{"formula": "rhombohedral LaAlO3", "sg": "R-3c", "case": "O vacancy defect, net spin 0 μB at charge +2 and 1 μB at charge +1", "xc": "DFT-r2SCAN", "total mass-weighted distortion ΔQ (+2/+1) [amu^½ Å]": 2.67, "largest atom displacement on changing charge state, +2/+1 [Å]": 0.13}